First-principles data

Calculations on ClCs<sub>4</sub>F<sub>2</sub>I (space group P4/mnc) with LDA (remark: doubtful: it includes the strain energy of another functional's geometry) yield an energy relative to the P4/m order of 20.28 meV/atom.